DFT results

Compound; Case; Method; Remark; Result
V_O–N complex near the a-Al2O3/a-InGaZnO4 interface; z = 0.6 Å into amorphous Al2O3, with z = 0 at interface 1; HSE06 hybrid DFT; "one site in one model; the glass itself may hold the carrier; includes a wider rearrangement of the stack; this method missed its lab check"; "E(+2/0) − E_V, with E_V of amorphous InGaZnO4 1.84 eV; E(+2/-1) − E_V, with E_V of amorphous InGaZnO4 1.77 eV"
interstitial O near the a-SiO2/a-InGaZnO4 interface; distance to interface 2 = 1.6 Å, in a-SiO2, CN(O) = 2 at q = +2, CN(Si) = 2 at q = -2; r2SCAN meta-GGA; "one site in one model; one charge is only metastable; not converged with the cell's size; its depth differs with its charge; the same calculation in HSE06 missed its lab check"; E(+1/0) − E_V, with E_V of amorphous InGaZnO4 -1.28 eV